We ran r2SCAN on a Si-on-S substitution (SiS) in ordered ZnSe0.25S0.75 [P-43m] (alloy with ordered site occupancies) (remark: the spin is unsure) and found that its Si local moment for q = -1 (PAW sphere) is 0.19 μ_B.